DFT results

When a Σ13(320) grain boundary in Cu with O for its roomy atom and S for its tight atom, in a 2-fold cell is calculated with PET-MAD (a learned potential), the grain boundary segregation energy per defect is 0.0154 eV and the excess volume Vex is 0.883 Å.

When oxygen on a monolayer of Ni on Co(0001) is calculated with HSE06 (VASP), the adsorption energy of atomic oxygen at 1/4 monolayer coverage is -2.36 eV, the ΔE_ads(O, 1/2 → 1 ML) is 0.956 eV and the adsorption-induced work-function shift ΔΦ at θ = 1/4 ML is 1.5 eV.

We ran the mean of r²SCAN and BEEF-vdW on O/Be(0001) at -4.9% strain (remark: the structure didn't stay intact; may be unconverged) and found that its adsorption-induced work-function shift ΔΦ at θ = 1/4 ML is 0.41 eV.

We ran CCSD(T) at the basis limit on GeCl2 insertion into H3C-SiH3 and found that its ΔE‡ for insertion is 165.00 kJ mol⁻¹, its energy change of the reaction is -56.16 kJ mol⁻¹ and its ET − ES of the attacking species is 273.47 kJ mol⁻¹.

We ran kinetic Monte Carlo on PET-MAD (a learned potential) on oxygen adsorbed on Co(0001) after dosing 3 L O2 at 300 K and found that its oxygen coverage is 0.49 ML.

We ran r²SCAN (CP2K, on a learned potential's structure) on a Σ19(116) grain boundary in Cu, second form, with C in hole 3 and C for its roomy atom and its tight atom taken out and found that its area-specific resistance is 0.3681 fΩ m².

We ran a tunnelling model on r²SCAN (VASP, relaxed, force limit: 0.01, k points: 4) on the boron dopant replacing silicon at site 4 of atomic plane 3 (coordinated by 4 Si) at the interface between silicon and amorphous Ti0.50Si0.50, sample 14 and found that its log10 of the specific contact resistance in Ω cm² is -9.14.

When the B jump along the O-Si⁴⁺-O unit at site 4, with Si-O-Si bond angles of 125° and 131°, in model B of the SiO2/Si(001) interface is calculated with PET-MAD (a learned potential), the E_f (relative to the atom in c-Si) is 0.867 eV and the site energy difference (final site minus initial site) is 2.29 eV.

We ran HSE06 (VASP, on relaxed structures, arrangements: 3) on Si hopping along Si³⁺-O-Si⁴⁺ at a Si(110)/SiO2 interface, model C (across 12: Si-O-Si 136°) at +3.2% strain and found that its E_f (relative to the atom in c-Si) is 4.64 eV and its site energy difference (final site minus initial site) is -0.357 eV.

We ran r2SCAN on interstitial Al in the amorphous film of an a-Mo0.33Si0.67/Si contact (site 2, 1 Mo and 5 Si neighbors, sample 3) and found that its volume expansion caused by the dopant is 0.645 Å3, its E_res after dopant removal is 0.00080 eV and its unrecovered volume change after removing the dopant (magnitude) is 0.11 Å3.

When the selenium dopant replacing silicon at site 1 of atomic plane 2 (coordinated by 4 Si) at the interface between silicon and amorphous Ti0.50Si0.50, sample 20 is calculated with a tunnelling model on r²SCAN (our DFT code, unrelaxed), the log10 of the specific contact resistance in Ω cm² is -9.51.

We ran PET-MAD (a learned potential) on the O–Si(IV)–O hop of sulfur around site 144 (∠Si–O–Si = 165° and 142°) in model C of amorphous SiO2 and found that its E_f (relative to the atom in c-Si) is 2.43 eV and its site energy difference (final site minus initial site) is -0.573 eV.

We ran PET-MAD (a learned potential) on an O adlayer on a monolayer Tc film atop Co on Ru(0001) under an imposed strain of +1.5% and found that its adsorption energy of atomic oxygen at 1/4 monolayer coverage is -4.63 eV, its adsorption energy of oxygen on increasing the coverage from 1/4 to 1/2 ML is -4.34 eV, its ΔE_ads(O, 1/2 → 1 ML) is -4.02 eV and its perpendicular O vibrational frequency at 1/4 ML is 505 cm^-1.

We ran PET-MAD (a learned potential) on a Σ5(310) grain boundary in Mo with Si in hole 1 and F for its roomy atom and found that its grain boundary segregation energy per defect is -1.67 eV, its GB energy is -1.76 J/m2 and its excess volume Vex is 1.98 Å.

When Si-site As at the junction of amorphous Ti0.50Si0.50 with Si (sample no. 10, layer 1, site no. 2, local environment: 2 Ti, 2 Si) is calculated with r²SCAN (VASP, relaxed), the energy change on segregation from the bulk is -1.13 eV, the shift in the Schottky barrier for electrons is -0.0478 eV and the volume expansion caused by the dopant is -1.82 Å3.

When O2 on a monolayer of Au on Nb(110) at +6.5% strain, bare is calculated with PET-MAD (a learned potential, free layers: 2, layers: 4), the E_act (O2 diss.) is 0.00 eV and the dissociative adsorption energy of O2 is -8.07 eV.

We ran PET-MAD (a learned potential) on N hopping along PH2(for O)-Al(for Si⁴⁺)-O at a Si(110)/SiO2 interface, model A (around 29: Si-O-Si 143° and 157°) at -1.2% strain and found that its E_f (relative to the atom in c-Si) is -0.396 eV and its site energy difference (final site minus initial site) is 3.90 eV.

We ran OrbMol (a learned potential, on PBE0 structures) on the insertion reaction of GaF with the H3Sn-I bond and found that its well depth of the reactant complex is 31.96 kJ mol⁻¹, its ΔE‡ for insertion is 63.21 kJ mol⁻¹ and its energy change of the reaction is 16.29 kJ mol⁻¹.

When O migration along Si³⁺–GeH2–Si⁴⁺ (GeH2 substituting for O) in model A of the Si(111)/SiO2 interface under +2.0% strain (crossing 22, Si–O–Si angle 141°) is calculated with PET-MAD (a learned potential), the E_f (relative to the atom in c-Si) is -0.546 eV and the site energy difference (final site minus initial site) is -0.120 eV.

We ran HSE06 (our DFT code, free layers: 2, k points: 12, layers: 4) on oxygen on Al(111) and found that its adsorption energy of atomic oxygen at 1/4 monolayer coverage is -4.41 eV, its adsorption energy of oxygen on increasing the coverage from 1/4 to 1/2 ML is -4.72 eV and its ΔE_ads(O, 1/2 → 1 ML) is -5.06 eV.

When oxygen on Cu(111) at +9% strain is calculated with PET-MAD (a learned potential), the adsorption energy of atomic oxygen at 1/4 monolayer coverage is -3.11 eV, the adsorption energy of oxygen on increasing the coverage from 1/4 to 1/2 ML is -2.15 eV, the ΔE_ads(O, 1/2 → 1 ML) is -0.523 eV and the perpendicular O vibrational frequency at 1/4 ML is 344 cm^-1.

When Si(110)/SiO2 interface structure D with F moving along Si³⁺-O-Si³⁺ (across site 13, θ(Si-O-Si) = 137°) is calculated with HSE06 (VASP, on relaxed structures), the E_f (relative to the atom in c-Si) is -2.17 eV and the site energy difference (final site minus initial site) is 0.274 eV.

We ran OrbMol (a learned potential, on PBE0 structures) on BCl insertion into H3Si-NH2 and found that its energy change of the reaction is -324.12 kJ mol⁻¹.

When a Σ5(310) GB in cobalt (second configuration) containing boron and sulfur interstitials at sites 1 and 2 respectively is calculated with PET-OMATPES (a learned potential), the grain boundary segregation energy per defect is -1.53 eV, the GB energy is -0.732 J/m2 and the excess volume Vex is 0.962 Å.